DFT results

Crystal; Space group; System; Theory; Remark; Atomic volume [Å³/atom]
WMo2S6; Cm; +0.75% uniaxial strain along [010]; GFN1-xTB (tight binding); doubtful: it relaxed to a cell whose proportions differ from the given one's by over 8%; 17